First-principles data

compound, case, theory, remark, result
hydrogen-terminated Si(001)-2×1 surface, "reaction Ge2H6(g) + H* → GeH3* + GeH4(g) (exchange with a surface group; the molecule's Ge atom gives one of its own H atoms to the leaving group, and takes the surface's) at a surface Si atom, surface cell area 2.36 nm²", ωB97M-V//r2SCAN+rVV10, not checked against measurements; a lower path may exist, "activation barrier relative to the adsorbed state 1.94 eV; saddle-point energy relative to the separated reactants 1.45 eV; reverse activation energy from the adsorbed products 1.82 eV; maximum uphill energy along the full pathway through desorption, from any state to any later one 1.94 eV"
"hydroxylated monoclinic ZrO2(-111), with 4.5 bridging OH per nm²", "reaction MoO2Br2 → MoO2Br* + Br*, 1.33 nm² cell", optB88-vdW//r2SCAN+rVV10, "r2SCAN+rVV10 missed its lab check on barriers; an approximate top, which may be no true saddle; an unconfirmed saddle; includes a rearrangement of the surface; the adsorbed molecule has a nearly broken bond", activation energy from the adsorbed state 0.03 eV